{"formula": "GaAs (gallium arsenide)", "case": "P atom occupying a Ga lattice site, charge +1, spin 1/2, about C3v symmetry, nucleus: As with 1 P at 2.46 Å and 3 Ga at 2.48 to 2.49 Å, with the most spin, mean of 3 alike", "xc": "PBEsol on HSE06 geometries", "remark": "the isotropic part lacks core polarization; in a test radical the isotropic part was over 25% off the all-electron value", "⁷⁵As isotropic hfcc [MHz]": 213, "⁷⁵As anisotropic hyperfine constant b (A∥ = a + 2b) [MHz]": 41.7}